First-principles data

α-cristobalite SiO₂(101) with a single-silanol density of 4.9 nm⁻², band of the C-C stretch of CH bonded to two C and Hf (the higher in wavenumber of 2 such; 2 modes per cell) at the reacting site after the step O-Hf(C5H5)(NMe2)2* → O-HfH(C5H5)(NMe2)* + MeN=CH2 (earlier: HfCp(NMe2)3 binds at O-H and loses NMe2 as HNMe2), cell area 1.6 nm²; r2SCAN+rVV10 (remark: such values missed their lab check in r2SCAN+rVV10; the product may have lower forms); harmonic wavenumber (intensity-weighted mean) 1394 cm-1; harmonic wavenumber with D in place of H 1366 cm-1
Si vacancy with added 2 H near the interface of HfO2/SiO2 on Si0.75Ge0.25(001) strained to Si, 3.1 Å inside Si₀.₇₅Ge₀.₂₅ from interface 1, the top Si₀.₇₅Ge₀.₂₅ (001) surface capped by SiO₂; HSE06 (remark: one site in one model); net spin moment (charge state 0) 0.00 μB
SiH₂Cl₂ on Si-terminated TaSi₂(101̄2); rev-vdW-DF2 (remark: this method missed its lab check on binding energies; some starts fell apart, so it may be short-lived); harmonic free energy of adsorption at 10 Pa (200 °C) 0.37 eV; harmonic free energy of adsorption at 10 Pa (300 °C) 0.63 eV; harmonic free energy of adsorption at 10 Pa (400 °C) 0.88 eV
vacuum-separated Hf₀.₅Zr₀.₅O₂ (101) slab containing 5 cation planes and constructed from the nonpolar orthorhombic structure (space group Pbcn), indices defined for lattice constants 4.9, 5.7, 5.2 Å, hafnium and zirconium occupying alternate planes, nothing adsorbed; HSE06 on r2SCAN+rVV10 geometries (remark: not checked against measurements; it may have no barrier to the lower form; only metastable; the k-mesh can miss a band edge); ionisation energy (face with the higher vacuum level) 7.38 eV; ionisation energy (face with the lower vacuum level) 6.99 eV; electron affinity (face with the higher vacuum level) 2.12 eV; electron affinity (face with the lower vacuum level) 1.73 eV; theoretical band gap (counting any surface states) 5.27 eV
In₂O₃ in the amorphous state, In atom (bonded to 5 O at 2.08 to 2.21 Å) (the 3rd highest in coupling of 3 such), quenched structure 1, no defects; LAK on r2SCAN geometries (remark: such values missed their lab check, which had only other elements; a learned potential made the glass); quadrupole coupling C_Q of ¹¹⁵In -187 MHz
gas-phase reaction IrCp(CO)(py) → IrCp(CO) + pyridine, py: pyridine; a collision-limit estimate on CCSD(T)//PBE0-D3(BJ) (remark: not checked against measurements; a ground state's spin is unsure); log10 of an upper bound on the high-pressure rate constant in s⁻¹ (200 °C) -1.1; log10 of an upper bound on the high-pressure rate constant in s⁻¹ (300 °C) 2.5; log10 of an upper bound on the high-pressure rate constant in s⁻¹ (400 °C) 5.0
a-In–Ga–Zn–O with cation ratio In:Ga:Zn = 10:1:1, In atom (bonded to 5 O; 3.55 Å from the defect) at interstitial H (charge -1; as a hydroxyl; nearest metals Zn at 2.5 Å, In at 2.6 Å, In at 2.7 Å, In at 3.4 Å and In at 3.6 Å); LAK on r2SCAN geometries (remark: such values missed their lab check, which had only other elements; a learned potential made the glass; it may ionize in a larger cell; metals trap two of the electrons, and in HSE06 such forms are almost never as stable as charge +1; includes a lasting rearrangement of the glass); quadrupole coupling C_Q of ¹¹⁵In -141 MHz
C₂H₂(ads) → CHC(ads) + H(ads) on Si-terminated IrSi(011) (axes b < a < c); optB88-vdW//rev-vdW-DF2 (remark: the same calculation in rev-vdW-DF2 missed its lab check); activation barrier from the adsorbed reactant 1.28 eV; energy of the transition state relative to the gas-phase reactant -0.83 eV